Task: estimate the r2SCAN+D4 result for an ultrathin sheet of Te2Se in P63mc (1 layer).
Answer: cleavage energy 0.30 J/m²

Task: estimate the r2SCAN result for Cd substituting for Cu in La2Cu2O5 in Pbam (1 in 8).
Answer: DOS within ~0.4 eV of EF 0.219 states/eV per atom

Q: What does r2SCAN give for Fe5Co in P-3m1?
A: The a-axis lattice constant is 2.432 Å and the cell length c is 23.13 Å.

Task: estimate the SevenNet-0 (machine-learned potential) result for AlGa3S6 in Cm.
Answer: heat of formation -0.76 eV atom⁻¹

Q: What does BLYP give for KBiSSe in R3m?
A: The theoretical maximum bandgap in the neighbourhood of the Fermi energy is 1.376 eV and the theoretical E_LUMO − E_HOMO is 1.376 eV.

Task: estimate the HSE06 result for AuCuNi3Sn2 in Cm.
Answer: theoretical energy gap 0.00 eV

Q: What does r2SCAN give for Zr2TeSe in Amm2?
A: The volume is 22.1 Å³/atom.

Q: What does LDA give for the Cs_{Ba} defect in cubic BaFeO3 (1 in 8)?
A: The total magnetization of the cell is 28.59 Bohr magnetons and the maximum local spin moment is 2.804 Bohr magnetons.

Task: estimate the HSE06 result for a (110)-oriented surface of TaNbW2 in P4/mmm (9.1 Å film) (remark: doubtful: it includes the strain energy of another functional's geometry).
Answer: γ_surf 3.10 J/m²

Q: What does HSE06 give for a (100)-oriented surface of PdZn3 in I4/mmm (5.7 Å film)?
A: The E_vac − EF is 4.26 eV.

Q: What does HISS+SOC give for the neutral V_{Ba} defect in AlB2-type BaGa2 (24-atom cell)?
A: The DOS within ~0.4 eV of EF is 0.466 states/eV per atom.

Task: estimate the r2SCAN result for a (11-20)-oriented surface of SrHSBr in P63mc (7.0 Å film).
Answer: valence band maximum below the vacuum level 5.57 eV

Task: estimate the r2SCAN result for a (010)-oriented surface of BaAg2Te2 in Pnma (6.9 Å film).
Answer: valence band maximum below the vacuum level 4.18 eV

Q: What does PBEsol give for the (010) surface of Sn2GeSi in P21/m (8.6 Å film, hydrogen-capped)?
A: The theoretical minimum direct energy gap is 1.119 eV.

Task: estimate the HSE06 result for Cu2MgZnP4O14 in C2.
Answer: heat of formation -2.14 eV atom⁻¹

Task: estimate the OFR2 result for the Hf_{Zr} defect in ZrPtPd2 in P4/mmm (1 in 8) (remark: doubtful: the average over energy may be far from the value at the Fermi level itself, and can even change the other way).
Answer: DOS within ~0.4 eV of EF 0.484 states/eV per atom